formula, symmetry, system, functional, mean isomer shift against InSb [mm/s]
Yb2CdSb2, "Cmc21, no. 36", 121Sb Mössbauer spectrum, r²SCAN+rVV10, 1.14
BaSrSb4, Pm, 121Sb Mössbauer spectrum, r²SCAN+rVV10, -1.07
Sr2PaScSb4, P2/m, 121Sb Mössbauer spectrum, r²SCAN+rVV10, 1.04
NiPtSb4, "P2/m, no. 10", 121Sb Mössbauer spectrum, DFT (r2SCAN), -0.68
Mg5Al2Sb6, Pbam, 121Sb Mössbauer spectrum, r²SCAN+rVV10, 0.70
LaIr2Sb2, P4/nmm, 121Sb Mössbauer spectrum, DFT (r2SCAN), 2.33
Mn3Sb(PO4)4, "Cm, no. 8", 121Sb Mössbauer spectrum, DFT (r2SCAN), -1.46
Ba2Pd4AgSb3, "P-4m2, no. 115", 121Sb Mössbauer spectrum, DFT (r2SCAN), 0.96